Compound  Space group  System  Functional  Result
Ba2YMoO6  P-1  -  r2SCAN+U  averaged Ba self-IFC 87 N/m; averaged Y self-IFC 257 N/m; averaged Mo self-IFC 469 N/m; averaged O self-IFC 155 N/m
Ba3SnTeS4  Cmcm  holes  r2SCAN with spin–orbit coupling  thermopower at 900 K for a doping level of 1e+18 cm⁻³ 750 μV K⁻¹; thermopower at 900 K for a doping level of 1e+19 cm⁻³ 552 μV K⁻¹; thermopower at 900 K for a doping level of 1e+20 cm⁻³ 353 μV K⁻¹; thermopower at 900 K for a doping level of 1e+21 cm⁻³ 155 μV K⁻¹